First-principles data

amorphous Al3O3N, one N2 molecule, at one cell's bottleneck, in a ring of 6 Al, 1 N and 5 O atoms, centred 0.91 Å from the nearest atom of the undisturbed glass, closest contact N to Al 2.17 Å by r²SCAN on r²SCAN+rVV10 geometries (remark: not checked against measurements; a learned potential made the glass; bonds of the glass change; for the intact gas, which may also react with the glass) => permeation energy barrier ΔE_perm (top of the easiest pathway through the glass, with the free gas as zero) 5.25 eV, diffusion activation energy E_D (maximum along the most favourable pathway through the glass, measured from the most stable site) 3.14 eV
cubic O3Y2, complex formed by a germanium-on-yttrium substitution and a nitrogen-on-oxygen substitution (GeY–NO), charge +3, C1 symmetry, atom: the defect's N, with 1 O, 1 Ge and 1 Y as neighbours by DFT-r2SCAN => ω_E (stiffest axis, all other atoms clamped) 802 1/cm, Einstein wavenumber along the intermediate principal axis (all other atoms fixed) 581 1/cm, lowest vibrational wavenumber from the single-atom partial Hessian (all other atoms frozen) 215 1/cm
RuSi (space group Pm-3m, no. 221), manganese-on-ruthenium substitution (MnRu) by PBEsol on r²SCAN geometries (remark: not checked against measurements) => solution energy of Mn relative to bulk Mn and bulk Ru 0.33 eV
fluorite CaF2, interstitial fluorine (F_i), total magnetization (μB): 0 for q = +1, 1 for q = 0 by DFT-HSE06 (remark: the spin is unsure; may be a broken-symmetry spin state) => generalised configuration coordinate offset ΔQ between the +1 and 0 charge states 9.32 amu^½ Å, largest atomic displacement between the +1 and 0 charge states 1.62 Å
RhCl(CO)2* scission to Rh(CO)2* + Cl* on Si-terminated RhSi (011) (MnP structure type, axis convention b < a < c) precovered by 20.2 Rh nm⁻², surface cell area 1.58 nm² by r²SCAN+rVV10//rev-vdW-DF2 (remark: the same calculation in rev-vdW-DF2 missed its lab check on clean surfaces' barriers; the surface itself rearranges; an adsorbed state may be short-lived; it may split as it lands) => E_a from the adsorbed reactant 0.01 eV
hydrogenated amorphous silicon carbonitride (SiCN:H) with 21% H (modelled as Si46N32C26H28), reaction Si-C + H2 → Si-H + H-C of one molecule with one Si-C bond, at one 1.9 Å bond picked as typical, with the attacked Si bonded to 3 N and 1 C, and the leaving C to 1 H and 3 Si at angles of 87°, 123° and 136° to the bond, with the molecule beside it, before it reacts by r²SCAN+rVV10 (remark: the glass is a bond-switching model) => Si(attacked)–C(leaving) distance 1.90 Å, r(Si_attacked–H_mol) for the molecule's attacking atom 4.87 Å, distance d(H–H) between the molecule's attacking atom and the atom being transferred 0.75 Å, distance of the transferred hydrogen atom from the leaving carbon atom 4.06 Å
rock-salt MgO, complex formed by a gallium-on-magnesium substitution and the hydrogen interstitial (Ga_Mg–H_i), lowest-energy configuration for each charge state by DD-r²SCAN (remark: the pair may not be bound; not checked against measurements) => lowest principal value of the defect elastic dipole, q = +2, Fermi energy at the valence-band maximum (expansion positive) 1.8 eV, median eigenvalue of P_ij for q = +2 and E_F = E_v (positive = lattice expansion) 7.8 eV, elastic dipole tensor, max. principal value (q = +2, E_F at VBM, > 0 for expansion) 7.8 eV
the reaction Al(CH3CH(CH2)CH3)2(Me-amd)* → Al(CH3CH(CH2)CH3)(Me-amd)* + CH3CH(CH2)CH3* on Al-terminated Ni2Al3(10-11), Me-amd: N,N'-dimethylacetamidinate by RPBE//rev-vdW-DF2 (remark: the barrier may be too low, as DFT didn't follow the whole path) => E_a from the adsorbed reactant 0.69 eV, transition-state energy relative to the gas-phase reactant 0.39 eV
initially clean asymmetric-dimer Si(100)-p(2×2) with Br added to a coverage of 10.2 × 10¹⁴ atoms/cm², recoil ejection of Br from the surface, kick along the outward normal to the Br atom, which has 1 Br-Si bond to the surface and is outermost, 1.18 nm² cell at 0 K, one trajectory after a recoil of 3.014 eV, the departing fragment being the kicked atoms with any ligands that hung on them, less any that have broken away by r²SCAN molecular dynamics => vertical rise of the escaping fragment at 21.94 fs 0.57 Å, vertical rise of the escaping fragment at 41.2 fs 1.01 Å, vertical rise of the escaping fragment at 72.99 fs 1.55 Å, vertical rise of the escaping fragment at 112.74 fs 2.02 Å, vertical rise of the escaping fragment at 220.06 fs 2.51 Å, vertical rise of the escaping fragment at 295.57 fs 3.02 Å
gaseous ScCl3(OH2), name: aquatrichloroscandium by G0W0@ωB97X-D3(BJ)//ωB97X-D3(BJ) (remark: not checked against measurements) => binding energy of occupied level 1 counted down from the HOMO, degenerate levels counted once 11.3 eV, binding energy of occupied level 2 counted down from the HOMO, degenerate levels counted once 11.7 eV, binding energy of occupied level 3 counted down from the HOMO, degenerate levels counted once 11.9 eV, binding energy of occupied level 4 counted down from the HOMO, degenerate levels counted once 12.3 eV, binding energy of occupied level 5 counted down from the HOMO, degenerate levels counted once 12.9 eV, binding energy of occupied level 6 counted down from the HOMO, degenerate levels counted once 15.8 eV
Ge-I, chromium interstitial (Cr_i), at the measured lattice, charge +1, spin 5/2, about Td symmetry, nucleus: Ge with 4 Ge at 2.45 Å, 6.19 Å from the atom with the most spin, mean of 12 alike by DFT-HSE06 (remark: the isotropic part lacks core polarization) => isotropic ⁷³Ge hyperfine constant -0.50 MHz, ⁷³Ge dipolar hyperfine constant T (A∥ = a_iso + 2T) -0.02 MHz
amorphous multicomponent oxide with In, Ga and Zn cations in a mole ratio of 4:1:1, In atom (bonded to 5 O; 3.76 Å from the defect) at an O vacancy holding one H (charge -1; as H on metal; the missing O was bonded to 4 In; nearest metals In at 1.8 Å, In at 2.1 Å, In at 2.5 Å, In at 2.5 Å and Ga at 3.4 Å) by LAK on r²SCAN geometries (remark: such values missed their lab check, which had only other elements; a learned potential made the glass; it may ionize in a larger cell; metals trap two of the electrons, and in HSE06 such forms are almost never as stable as charge +1) => ¹¹⁵In C_Q 237 MHz
the gas-phase dissociative ionization e⁻ + ScCl2(NEtMe) → ScCl(NEtMe)⁺ + Cl + 2 e⁻ by CCSD(T)//ωB97X-D3(BJ) (remark: not checked against measurements) => thermochemical reaction threshold ΔE(0 K) 11.12 eV
As dangling bond (backed by two Ga and one In) with added OH near the interface of Al2O3 on In0.5Ga0.5As(110), 1.0-Å depth in In0.5Ga0.5As relative to interface 2, where the lower (110) face of In0.5Ga0.5As meets Al2O3 by HISS (remark: one site in one model; the site was built around H, so may be tight; a lower structure may be missing; the passivant also bonds to other atoms; not checked against measurements) => E_b (positive if bound) relative to an isolated OH radical at fixed charge 0 2.57 eV, E_b (positive if bound) relative to an isolated OH radical at fixed charge -1 1.07 eV, binding energy (positive if bound) relative to a free OH radical, Fermi level at the VBM of In0.5Ga0.5As 2.57 eV, binding energy (positive if bound) relative to a free OH radical, Fermi level at mid-gap of In0.5Ga0.5As 2.16 eV, E_b(OH) relative to the isolated OH radical, E_b > 0 if bound, E_F = E_C of In0.5Ga0.5As 1.74 eV
shorted capacitor of polar (Pca21) Hf0.5Zr0.5O2 (001) on Ti-ended TiN(111) and under Ta-ended TaN(111), 8 cation planes thick, ordered alloy, rock-salt TiN and rock-salt TaN strained to fit the film, abrupt single-domain model, polarization counted from cubic fluorite, polarized toward the top interface by spin-polarized r²SCAN+rVV10 on geometries relaxed without spin (remark: the same calculation in HSE06 missed its lab check) => electron barrier height for polarization directed away from the interface 1.03 eV, electron SBH at the interface on the head side of the polarization vector 1.80 eV, Schottky barrier for holes Φ_Bp (P away from the contact) 3.60 eV, depth of the valence-band maximum below the electrode Fermi level (P toward the interface) 2.82 eV
α-Al2O3 (space group R-3c), C on Al's site next to Mg on Al's site, charge +3, C1 symmetry, local vibrational mode: the highest of 3, mainly a stretch of O-C by DFT-r2SCAN (remark: its lab check passed, but had no case like this; the ground state's spin is unsure) => change in harmonic wavenumber when the defect's carbon-12 atom is replaced by carbon-13 -41.2 1/cm, harmonic isotopic shift on replacing ¹⁶O with ¹⁸O at a site 1.28 Å from the defect's C -15.4 1/cm
splitting of surface-bound IrF6 into surface-bound IrF5 and F on the Al/Ir-terminated (110) face of IrAl already carrying 7.8 adsorbed hydrogen atoms per square nanometer, surface cell area 1.02 nm² by RPBE//rev-vdW-DF2 (remark: the layer rearranges into a higher form than its reference, and a lower one may exist) => transition-state energy relative to the gas-phase reactant -2.70 eV
gaseous AlCl2(iPr-amd)⁺, doublet, cation of: dichloro(N,N'-diisopropylacetamidinato)aluminium by ωB97X-D3(BJ) => distance from the aluminum centre to a ligand chlorine atom 2.065 Å, distance from the aluminum centre to a ligand nitrogen atom 1.972 Å, ∠Cl–Al–Cl 126 deg, smallest angle subtended at aluminum by its chlorine and nitrogen neighbours 111 deg, largest Cl–Al–N bond angle 113 deg, ∠N–Al–N 66 deg
transition state of the gas-phase reaction Hf(CH3O)(MeCp)2(CH3) + HOSiH2OSiH2OH → Hf(OSiH2OSiH2OH)(CH3O)(MeCp)(CH3) + MeCpH, singlet path, step 1 of 2; path: direct proton transfer from the second OH; second reactant: a molecular model of a pair of neighbouring silanols; surface modeled: silica; MeCpH: 1-methylcyclopentadiene by ωB97X-D3(BJ) => Hf–O separation for the bond created by the reaction 2.34 Å, Mayer bond order (MBO) of the Hf–O bond created during the reaction 0.36, H–C separation for the bond created by the reaction 1.47 Å, Mayer bond order (MBO) of the H–C bond created during the reaction 0.46, H–O separation for the bond created by the reaction 2.84 Å, Mayer bond order (MBO) of the H–O bond created during the reaction 0.00
Zn at the coincidence interface of Cu(001) with TiN(001), one solute atom per 0.83 nm², matched at 13:9 surface cells, rotated by 33.7°, TiN strained by 1.5% and 1.5% by DFT-PBEsol (remark: the same calculation in r2SCAN missed its lab check; an idealized interface, with no sites tried inside the TiN) => ΔW_sep per solute atom (Rice-Wang), solute on the TiN fracture surface, negative for embrittlement 1.71 eV
H-terminated In0.5Ga0.5P(001) with 2×2 periodicity, band of the umbrella of CH3 bonded to Zn (one mode per cell) at the reacting site after the step Zn(CH3)2(g) + H* → ZnCH3* + CH4(g) (at a surface P atom; with one H on each dimer), cell area 1.3 nm² by r²SCAN+rVV10 (remark: not checked against measurements; the product may have lower forms) => integrated IR absorption intensity per cell, polarised along the surface normal 0.1 km/mol
amorphous multicomponent oxide with In, Ga and Zn cations in a mole ratio of 2:1:2, O atom (neighbours Ga at 1.90 Å (which has 4 O), Zn at 2.07 Å (5 O), In at 2.08 Å (4 O), Zn at 2.08 Å (3 O); 2.57 Å from the defect) at interstitial H (charge -1; as H on metal; nearest metals Zn at 1.6 Å, In at 2.1 Å, In at 2.6 Å, In at 3.0 Å and In at 3.4 Å) by LAK on r²SCAN geometries (remark: such values missed their lab check; a learned potential made the glass; usually not the lowest form at this charge) => ¹⁷O quadrupole coupling C_Q (eQV_zz/h) 2.39 MHz, EFG asymmetry parameter η 0.76
amorphous gallium-zinc oxide (2:1 Ga:Zn), Ga atom (bonded to 5 O at 1.86 to 2.09 Å), pristine structure from quench run 3 by LAK on r²SCAN geometries (remark: such values missed their lab check; a learned potential made the glass) => gallium-71 quadrupolar coupling C_Q -11.0 MHz
Ag (space group Fm-3m, no. 225), chlorine interstitial (Cl_i), ground-state site, Cl–Ag coordination number 6, chlorine uptake from HCl with H2 evolution by DFT-r2SCAN (remark: not checked against measurements) => solution energy without ZPE correction 3.01 eV, E_sol (with ZPE) 3.01 eV